indium gallium oxide (amorphous, 1 In per 2 Ga), O atom (neighbours Ga at 1.81 Å (which has 4 O), Ga at 1.87 Å (4 O), In at 2.17 Å (4 O); 2.36 Å from the defect) at interstitial H (charge -1; as H on metal; nearest metals Ga at 1.8 Å, In at 2.0 Å, In at 2.7 Å, Ga at 3.2 Å and In at 3.4 Å) by r2SCAN (remark: such values missed their lab check; a learned potential made the glass; usually not the lowest form at this charge) -> electric quadrupole coupling constant C_Q of the O-17 nucleus 4.91 MHz, EFG asymmetry parameter η 0.42
gas-phase ion-pair formation e⁻ + CoCp(CO)(OH2) → CoCp(OH2)⁻ (rearranged) + CO⁺ + e⁻ by B2GP-PLYP-D3(BJ)//ωB97X-D3(BJ) (remark: not checked against measurements; a ground state's spin is unsure; spin-contaminated) -> thermodynamic threshold energy at 0 K 14.15 eV
clean GaAs(110) with adsorbed BF3, not dissociated, surface concentration 0.74E14 cm-2 by r2SCAN+rVV10 -> net charge of the adsorbed species by Bader partitioning -0.33 e, adsorption-induced vacuum level shift 0.37 eV
B_Ta substitutional defect in amorphous Ta50N32O18, averaged over sites by r2SCAN (remark: a learned potential made the glass) -> Bader charge on the B atom -0.20 e, Bader atomic volume of B 10.2 Å³, magnetic moment of B 0 Bohr magnetons, nearest-neighbour distance from B 1.64 Å
molybdenum mononitride (space group Pnma, orthorhombic), vacancy-mediated migration of iron, on the Mo site, paired with a V_Mo, axes b < c < a, rich limits from the pure elements or spontaneous vacancy formation, competing phases ignored by RPBE on r2SCAN geometries (remark: the same calculation in r2SCAN missed its lab check; the perfect host can distort, which makes this less sure; diffusion in real samples may be far faster) -> Ea for diffusion, equilibrium cv, Mo-rich 2.66 eV, Ea for diffusion, equilibrium cv, N-rich 2.22 eV
interstitial H near the interface of amorphous Y2O3 on amorphous SiO2, 3.8 Å into the amorphous Y2O3 from interface 1, bonded to 1 O at charge +2, bonded to 3 Y at charge -1, Fermi level at the VBM of amorphous Y2O3, against H2 molecules by HSE06 (remark: one site in one model; not checked against measurements) -> formation energy for a defect charge of +1 -3.38 eV
N_O defect in a-Ga-Zn-O (Ga/Zn = 1/1), total charge 0, r(N–Ga) = 1.88 Å, 1.89 Å, 1.91 Å by r2SCAN (remark: a learned potential made the glass) -> Bader charge of that N -1.21 e
amorphous In-Ga-Zn oxide (In:Ga:Zn = 2:1:3), In atom (neighbours O at 2.09, 2.13, 2.22, 2.26 and 2.33 Å; H at 1.92 Å; nearest metal Zn at 2.92 Å; 1.92 Å from the defect) at interstitial H (charge -1; as H on metal; nearest metals In at 1.9 Å, In at 2.0 Å, In at 3.0 Å, Zn at 3.5 Å and Zn at 3.6 Å) by r2SCAN (remark: such values missed their lab check, which had only other elements; a learned potential made the glass; usually not the lowest form at this charge; includes a lasting rearrangement of the glass) -> QCC C_Q for In-115 121 MHz, EFG asymmetry parameter η 0.82
indium interstitial close to the amorphous HfO2/amorphous In3GaZn2O8 interface, 5.3 Å into the amorphous HfO2 from interface 1, bonded to 6 O at charge +3, bonded to 1 Hf + 4 O at charge +1 by TASK (remark: one site in one model; includes a wider rearrangement of the stack; the defect moves or rebonds away from this site; not converged with the cell's size; its depth differs with its charge; the same calculation in HSE06 missed its lab check) -> Fermi level above the amorphous In3GaZn2O8 VBM at which charge states +3 and +1 have equal formation energy 1.74 eV
α-cristobalite SiO2(101) surface with 4.9 single silanol groups per nm², C atom (in C9H17N2O3Zr; bonded to H, 2 C and Zr; C-C 1.42 to 1.49 Å, C-Zr 2.43 Å; one of 2 alike) of the adsorbed product of the step O-Zr(C5H5)(NMe2)2* + O3 → O-Zr(NMe2)2(C5H5O3)* (earlier: ZrCp(NMe2)3 binds at O-H and loses NMe2 as HNMe2), at a coverage of 0.61/nm² by HSE06 ΔSCF on r2SCAN+rVV10 geometries (remark: its lab check passed, but had no case like this; the product may have lower forms) -> C 1s core-level binding energy (CLBE, from the surface's pre-adsorption vacuum level, aligned to one measured peak) 289.91 eV
CH2NH2 adsorbed on Si-terminated Mo5Si3(110) by RPBE//rev-vdW-DF2 (remark: the same calculation in rev-vdW-DF2 missed its lab check) -> E_f [CH4(g)/NH3(g)/H2(g) reference] 1.19 eV
bare Ir(111), C atom (bonded to 3 H and N; one of 4 alike) of intact adsorbed Zr(NEtMe)4, coverage 0.63 per nm² by r2SCAN ΔSCF on r2SCAN+rVV10 geometries (remark: not checked against measurements) -> core-level C 1s binding-energy shift (relative to C bonded to 3 H and N in gaseous Zr(NEtMe)4, a mean over 4 such atoms, after adding the adsorbate-free surface's work function) -0.67 eV, initial-state part of the C 1s shift (relative to C bonded to 3 H and N in gaseous Zr(NEtMe)4, a mean over 4 such atoms, after adding the adsorbate-free surface's work function) 1.42 eV, final-state (screening) part of the C 1s shift (relative to C bonded to 3 H and N in gaseous Zr(NEtMe)4, a mean over 4 such atoms, after adding the adsorbate-free surface's work function) -2.09 eV
saddle point for P diffusing into stepped Rh(211), 1.4 P atoms/nm² coverage, between the energetically preferred surface site and the preferred site 2.15 to 4.3 Å below the surface by rev-vdW-DF2 -> lower frequency of the two P modes orthogonal to the reaction coordinate in a rigid host 438 cm^-1, ν⊥(P) (higher of two modes perpendicular to the path, fixed host) 451 cm^-1
an extra Rh atom in amorphous GeSe, charge -1, Fermi level at mid-gap, mean over cells' lowest sites by DD-PBE0 on r2SCAN geometries (remark: not checked against measurements; a learned potential made the glass; charge or spin leaves the guest in some cells) -> formation energy with μ_Rh set to the energy of an isolated Rh atom -5.91 eV
clean, distorted cubic TaN(100) surface, intact adsorbed Hf(NEtMe)4, at a coverage of 0.65/nm² by r2SCAN on r2SCAN+rVV10 geometries (remark: the thin slab distorts; the surface is metastable, as it has a lower form) -> WF after adsorption 2.28 eV
amorphous InGaZnO_x (In/Ga/Zn molar ratio 2/1/2), H atom (of a hydroxyl; nearest O at 0.992 and 1.73 Å; its O has Zn at 1.92 Å (which has 4 O), In at 2.46 Å (4 O), In at 2.59 Å (6 O)) at interstitial H (charge -1; as a hydroxyl; nearest metals Zn at 2.5 Å, In at 2.8 Å, In at 3.0 Å, In at 3.1 Å and Zn at 3.2 Å) by r2SCAN (remark: such values missed their lab check, which had only other elements; a learned potential made the glass; metals trap two of the electrons, and in HSE06 such forms are almost never as stable as charge +1) -> electric quadrupole coupling constant C_Q of the ²H nucleus 0.215 MHz, EFG asymmetry parameter η 0.05